First-principles data

hexagonal Ru (P6$_3$/mmc), free-standing (0001) nanofilm (thickness 1.71 nm), thickness: 8 atomic layers, adsorbate: H (ordered, top side only), coverage: 7.9 atoms/nm²
functional: RPBE on rescaled r²SCAN geometries
remark: this method missed its lab check on elements' work functions
work function (mean of the top and bottom faces): 4.86 eV